Simulation summary

Formula  Space group  Theory  Lowest optical phonon at the zone centre (negative if imaginary) [cm⁻¹]
BaAg<sub>5</sub>  F-43m, cubic  HSE06  38.74